With r2SCAN, we obtain for a neutral O vacancy in corundum-type Mg4Ta2O9 a ΔM_tot per vacancy of 0.00 μB. With r2SCAN, we obtain for a neutral Pd vacancy in LaMg2Pd (Cmcm) a ΔM_tot per vacancy of 0.00 μB. With r2SCAN, we obtain for a neutral Mg vacancy in MgTiN2 (R-3m) a ΔM_tot per vacancy of 0.00 μB. With r2SCAN, we obtain for a neutral O vacancy in Mg1 O5 Zn4 (P3m1, trigonal) a ΔM_tot per vacancy of 0.00 μB. Calculations on a neutral O vacancy in O4 Y2 (C2/m, monoclinic) with r2SCAN yield a ΔM_tot per vacancy of 0.00 μB. With r2SCAN+rVV10, we obtain for a neutral Cd vacancy in Mg2CdTe3 (P3m1) a ΔM_tot per vacancy of 0.00 μB. With r2SCAN, we obtain for a neutral Ga vacancy in Au3 Ga1 Li1 (P2_1/m, monoclinic) a ΔM_tot per vacancy of 0.00 μB. With r2SCAN+rVV10, we obtain for a neutral O vacancy in PbTi2O6 (C2/m) a ΔM_tot per vacancy of 0.00 μB.